| Formula | Case | Method | Remark | Shortest Ru–Al bond [Å] | Longest Ru–Al bond [Å] | d_min(Ru–Ru) [Å] | Largest bonded Ru–Ru distance [Å] | r(Ru_surf–C_ads) [Å] |
|---|---|---|---|---|---|---|---|---|
| bare RuAl(110) | surface Ru atom (bonded to 6 Al and 4 Ru, and to C of the adsorbate; level with the adsorbate-free surface's top heavy atom; one of 2 alike) beside reacted CF (split into C (on Al and Ru) and F (on Al and Ru)), coverage 1.00 per nm² | r²SCAN+rVV10 | other products may be lower | 2.55 | 2.66 | 2.92 | 3.01 | 1.85 |